Simulation summary

Crystal & Functional & Diffusion barrier [eV] \\
\hline
P jump along the Si(1+)-O-Si(2+) bridge at a roughened Si(001)/SiO$_2$ interface (across 19: 146° Si-O-Si angle) & r2SCAN (VASP, on a learned potential's structure, mesh: 2) & 0.51 \\
O hopping along O-Si⁴⁺-O in amorphous SiO2, model E (around 14: Si-O-Si 117° and 120°) at -5.0% strain & r2SCAN (VASP, on a learned potential's structure) & 1.20 \\
B hopping along Si²⁺-O-Si⁴⁺ at a Si(001)/SiO2 interface, model B (across 29: Si-O-Si 160°) & r2SCAN (VASP, relaxed, arrangements: 3, repeats: 2x1x1) & 0 \\
sulfur jump along Si(IV)-O-Si(IV) in amorphous SiO$_2$ model B (across bridge 26, Si-O-Si bond angle of 136°) & HSE06 (CP2K, on relaxed structures) & 0.34 \\
C hopping along Si²⁺-O-Si⁴⁺ at a rough Si(001)/SiO2 interface (across 26: Si-O-Si 159°) & HSE06 (VASP, on relaxed structures, arrangements: 3, mesh: 4) & 0.31 \\
O–Si(IV)–O diffusion step for germanium at the model D interface between Si(110) and SiO$_2$ (around site 9, with Si–O–Si angles of 127° and 125°) & HSE06 (VASP, on relaxed structures, arrangements: 3, mesh: 1, relaxer: hse06, test path: True) & 1.04 \\
Si migration along the Si¹⁺–O–Si³⁺ path at the Si(110)/SiO$_2$ interface (model G, across 28, Si–O–Si bond angle 150°) under -3.0% strain & HSE06 (CP2K, on relaxed structures) & 1.52 \\